Task: estimate the one-shot HSE06 on r2SCAN+rVV10 orbitals and geometries result for a polar o-phase (Pca21) Hf0.5Zr0.5O2 (101) film with 8 layers of metal ions and vacuum on both sides (polar c axis, alternating Hf/Zr planes, 1 × (O → 2 Cl) per 37 Å² surface cell on each side) (remark: not checked against measurements).
Answer: energy of the crystal that it was cut from relative to the bulk monoclinic (P21/c) phase 66.1 meV per cation